DFT results

ordered GeSe0.5S0.5 (Pmc21) / r2SCAN+rVV10 (remark: without LO-TO splitting) / top optical phonon 312 cm-1